Computed values

r2SCAN+rVV10 run on C₁₀H₁₈Cl₂CoN₆ (space group P1̄) finished: H 1s orbital occupancy per atom = 0.6, occupied H 1s band center relative to the valence band maximum = -6.09 eV, Cl 3p orbital occupancy per atom = 5.6, occupied Cl 3p band center relative to the valence band maximum = -2.51 eV
DFT (r2SCAN) run on manganese iron carbide (Mn₂₂FeC₆) (space group Fm3̄m) finished: Mn 3d orbital occupancy per atom = 5.7, centre of gravity of the occupied Mn 3d states with respect to the Fermi energy = -2.87 eV, Fe 3d orbital occupancy per atom = 6.8, centre of gravity of the occupied Fe 3d states with respect to the Fermi energy = -2.62 eV, C 2p orbital occupancy per atom = 3.6, centre of gravity of the occupied C 2p states with respect to the Fermi energy = -5.25 eV
DFT (r2SCAN) run on Sc2Pt2InGa3 (space group Cm) finished: Sc 3d orbital occupancy per atom = 1.8, centre of gravity of the occupied Sc 3d states with respect to the Fermi energy = -2.09 eV, Pt 5d orbital occupancy per atom = 8.9, centre of gravity of the occupied Pt 5d states with respect to the Fermi energy = -3.86 eV, In 5s orbital occupancy per atom = 1.1, centre of gravity of the occupied In 5s states with respect to the Fermi energy = -6.31 eV
DFT (r2SCAN) run on Ti-Ni-Pt-Sn compound Ti₂NiPtSn₂ (space group Pm) finished: Ti 3d orbital occupancy per atom = 2.8, occupied Ti 3d band center relative to the valence band maximum = -1.71 eV, Ni 3d orbital occupancy per atom = 8.8, occupied Ni 3d band center relative to the valence band maximum = -2.29 eV, Pt 5d orbital occupancy per atom = 8.9, occupied Pt 5d band center relative to the valence band maximum = -4.10 eV
r2SCAN+rVV10 run on Ba₂Po₃ (space group P1̄) finished: Ba 5p orbital occupancy per atom = 6.0, occupied Ba 5p band center relative to the valence band maximum = -13.65 eV, Po 6p orbital occupancy per atom = 4.9, occupied Po 6p band center relative to the valence band maximum = -1.85 eV
DFT (r2SCAN) run on nickel aluminum phosphide (Ni₂AlP) (space group P2₁/c) finished: Ni 3d orbital occupancy per atom = 8.8, centre of gravity of the occupied Ni 3d states with respect to the Fermi energy = -2.85 eV, Al 3p orbital occupancy per atom = 2.2, centre of gravity of the occupied Al 3p states with respect to the Fermi energy = -4.50 eV, P 3p orbital occupancy per atom = 3.7, centre of gravity of the occupied P 3p states with respect to the Fermi energy = -5.36 eV
DFT (r2SCAN) run on cesium potassium aluminum oxide (CsK₂AlO₃) (space group C2/m) finished: Cs 5p orbital occupancy per atom = 5.9, occupied Cs 5p band center relative to the valence band maximum = -7.80 eV, K 3p orbital occupancy per atom = 6.0, occupied K 3p band center relative to the valence band maximum = -12.88 eV, Al 3p orbital occupancy per atom = 0.7, occupied Al 3p band center relative to the valence band maximum = -2.28 eV
DFT (r2SCAN) run on nickel platinum silicide (Ni₃PtSi₄) (space group Pmm2) finished: Ni 3d orbital occupancy per atom = 8.9, centre of gravity of the occupied Ni 3d states with respect to the Fermi energy = -3.05 eV, Pt 5d orbital occupancy per atom = 8.9, centre of gravity of the occupied Pt 5d states with respect to the Fermi energy = -5.41 eV, Si 3p orbital occupancy per atom = 2.9, centre of gravity of the occupied Si 3p states with respect to the Fermi energy = -5.55 eV